When InPbCsCl6 (P312, #149) is calculated with HSE06, the calculated largest E_g near the Fermi energy is 4.508 eV and the calculated E_LUMO − E_HOMO is 4.508 eV. We ran r2SCAN on neutral interstitial hydrogen (H_i) in CsHSe (P-1, #2) (36 atoms/cell) and found that its total magnetization of the cell is 1 μ_B and its largest atomic spin magnetic moment is 0.576 μ_B. We ran HSE06 on a neutral Se vacancy in YScCSe (P63mc) (32-atom cell, from the pure elements) (remark: doubtful: it includes the strain energy of another functional's geometry) and found that its energy of formation is 4.2 eV. When the (110) surface of InGaAlP3 (Cmc21) (7.7 Å film) is calculated with r²SCAN+D3(BJ), the surface energy is 0.9 J/m². When GaZnFe4(110) (C2/m, #12) (film 7.0 angstroms in thickness) is calculated with HISS, the net magnetic moment μ is 1.9 μB per atom. When the (100) surface of MnAu6Ag2 (C2/m) (8.6 Å film) is calculated with r2SCAN, the net magnetic moment μ is 0.5 μB per atom. When PbRa2TeO6(110) (Fm-3m, #225) (film 9.2 angstroms in thickness) is calculated with PET-MAD-S 1.6 (machine-learned potential), the surface energy is 0.8 J/m². We ran PBEsol on the (110) surface of Ir2Ni5Ga (Fmmm) (6.3 Å film) and found that its net magnetic moment μ is 0.3 μB per atom. When Ba3Mg3Au6Zn2Cd (C2) is calculated with PBEsol, the density of states N(E) averaged over approximately E_F ± 0.4 eV is 0.471 states/eV per atom and the energy of mixing ΔE_mix (reference states: BaMgAu2Zn and BaMgAu2Cd, both in space group C2) is 4.507 meV per atom. We ran r²SCAN+D3(BJ)-ATM on Ca substituting for Sr in SrSiO3 (Pm-3m) (1 in 8) and found that its substitution energy is -0.4 eV. When neutral interstitial silver (Ag_i) in InAgMg2S4 (Cm, #8) (32 atoms/cell) is calculated with HSE06, the calculated largest E_g near the Fermi energy is 1.083 eV and the calculated E_LUMO − E_HOMO is 0.000 eV. When the (10-10) facet of ReO3 (rhenium(VI) oxide) (P6/mmm, #191) (film 6.2 angstroms in thickness) is calculated with HSE12s+SOC (remark: doubtful), the work function is 7.1 eV. Measurements on ReO3 (Pm-3m) find a work function of 6.75 eV (film, polycrystalline).